First-principles data

Q: What does RPBE on rescaled PBEsol geometries give for the N adatom on the (0001) surface of Ru (No. 194) (close-packed A step with fourfold microfacet, stepped (01-19) without reconstruction (A and B steps alternate, average terrace width 10.5 Å), N* in an hcp hollow at the step, bonded to 2 Ru_edge and 1 Ru_terrace, 8.1 Å of step per N*) (remark: not checked against measurements)?
A: The energy relative to the most stable terrace site is -0.05 eV.

Task: estimate the GGA-PBEsol result for the O adatom on the (111) surface of Ni (No. 225) (unreconstructed vicinal (557), A-type steps, 12.0 Å terraces, one O per 7.3 Å of step, O in an hcp site at the step, bound to 2 edge and 1 terrace Ni atoms) (remark: not checked against measurements).
Answer: energy relative to the most stable terrace site -0.18 eV

Task: estimate the RPBE on rescaled PBEsol geometries result for the O adatom on the (111) surface of Cu (No. 225) (unreconstructed vicinal (332), close-packed B-type steps (triangular microfacet), terrace width 11.7 Å, one O per 7.6 Å of step length, O in an fcc site at the step, bound to 2 step-edge and 1 terrace Cu) (remark: not checked against measurements).
Answer: energy relative to the most stable terrace site -0.25 eV

Task: estimate the r²SCAN+rVV10 on rescaled PBEsol geometries result for adsorbed atomic S on the (111) surface of Pt (Fm-3m) (unreconstructed, with the A step (close-packed, with a square microfacet), on the vicinal (557) surface with terraces 13.6 Å wide, one S per 8.3 Å of step, with S at the step, in an hcp hollow, bonded to 2 Pt of the step's edge and 1 Pt of the terrace) (remark: not checked against measurements).
Answer: energy relative to the most stable terrace site -0.12 eV

Task: estimate the r²SCAN+rVV10 on rescaled PBEsol geometries result for the O adatom on the (111) surface of Rh (No. 225) (unreconstructed vicinal (557), A-type steps, 13.1 Å terraces, one O per 8.0 Å of step, O in an hcp site at the step, bound to 2 edge and 1 terrace Rh atoms) (remark: not checked against measurements; run without spin, though the metal is nearly magnetic).
Answer: energy relative to the most stable terrace site -0.11 eV

Q: What does GGA-PBEsol give for the Cl adatom on the (111) surface of Ag (No. 225) (unreconstructed vicinal (557), A-type steps, 14.1 Å terraces, one Cl per 8.6 Å of step, Cl in an hcp site at the step, bound to 2 edge and 1 terrace Ag atoms) (remark: not checked against measurements)?
A: The energy relative to the most stable terrace site is -0.16 eV.